Compound & System & Theory & Remark & Bond length F-Hf (to the surface) [Å] & Hydrogen-bond length from H to its acceptor (accepted from O) [Å] & Height above the adsorbate-free surface's top heavy atom [Å] \\
\hline
monoclinic HfO$_{2}$(-111) hydroxylated to 2.3 bridged and 2.3 terminal OH groups/nm² & F atom (bonded to Hf of the surface; accepting an H bond from O) of reacted XeF2 (split into Xe (on Hf) and 2 × F (on Hf)), surface coverage 0.76 nm⁻² & r2SCAN+rVV10 & other products may be lower & 2.04 & 1.41 & 0.3 \\